AuSc3N in C2/c, No. 15 by r2SCAN meta-GGA -> L* value 68, redness (a*) 0.00, b* value 0.00, C* value in CIELAB color space 0.00
Al4Ga3Sr in P4/mmm, No. 123 by r2SCAN meta-GGA -> L* value 83, redness (a*) 6, b* value -6, C* value in CIELAB color space 8